r2SCAN+rVV10 run on GeAsTe2 (Pmmm), (111) surface, ending in half a plane of GeTe over AsTe finished: surface relaxation Δz of the outer Ge atoms (relative to the slab center, outward positive) = 0.15 Å, surface relaxation Δz of the outer Te atoms (relative to the slab center, outward positive) = 0.09 Å